Simulation summary

H_i near the SiO<sub>2</sub>/GaN interface, both polar faces of GaN, GaN side of interface 2, 2.2 Å in, N face (000-1) against SiO<sub>2</sub>, bonds to 1 N when q = +1, to 3 Ga when q = -1 by HSE06 (remark: one site in one model; one charge is only metastable; this method missed its lab check) → transition level above valence band of GaN (+1/0) 4.42 eV, transition level below conduction band of GaN (+1/0) -1.21 eV, transition level above valence band of amorphous SiO2 (+1/0) 5.48 eV, transition level below conduction band of amorphous SiO2 (+1/0) 1.99 eV
H interstitial near where Al<sub>2</sub>O<sub>3</sub> meets the (0001) face of GaN, depth 3.7 Å in amorphous Al<sub>2</sub>O<sub>3</sub> from interface 1 (Ga-polar (0001) GaN/a-Al<sub>2</sub>O<sub>3</sub>), q = +1: bonded to 1 O, q = -1: bonded to 2 Al by TASK (remark: one site in one model; its depth differs with its charge; the same calculation in HSE06 missed its lab check) → transition level above valence band of GaN (+1/-1) 2.34 eV
vacant N site near the interface of Si<sub>3</sub>N<sub>4</sub> on both polar faces of GaN, GaN(000-1)/a-Si<sub>3</sub>N<sub>4</sub>, N face, interface 2, 5.3 Å into a-Si<sub>3</sub>N<sub>4</sub>, site coordinated by 3 Si by r2SCAN (remark: one site in one model; a metastable level in HSE06; the glass itself may hold the carrier; includes a wider rearrangement of the stack; not converged with the cell's size; the same calculation in HSE06 missed its lab check) → transition level above valence band of GaN (+3/+2) 1.40 eV
an N vacancy near the interface of pseudomorphic Al0.25Ga0.75N on GaN(0001), 6.2 Å into the GaN from interface 2, the N face, (000-1), of GaN against Al0.25Ga0.75N, at a site bonded to 4 Ga by TASK (remark: one site in one model; a metastable level in HSE06; the same calculation in HSE06 missed its lab check) → transition level above valence band of GaN (+3/+2) 0.06 eV